[HISS] interstitial O near the interface of SiO2 on the polar faces of 4H-SiC, 0.6 Å into the amorphous SiO2 from interface 2, the C face, (000-1), of 4H-SiC against SiO2, bonded to 1 C + 2 Si at charge +2, bonded to 2 Si at charge -2 (remark: one site in one model; the same calculation in HSE06 missed its lab check): defect effective U parameter centered on charge state 0 = 4.34 eV, defect effective U parameter centered on charge state -1 = -0.29 eV